Simulation summary

hybrid DFT (HSE06) run on B₂MgS₃Se [Cm] (remark: doubtful: it includes the strain energy of another functional's geometry) finished: E_mix (ref. MgB₂S₄ and MgB₂Se₄, both I4/m) = 3.152 meV atom⁻¹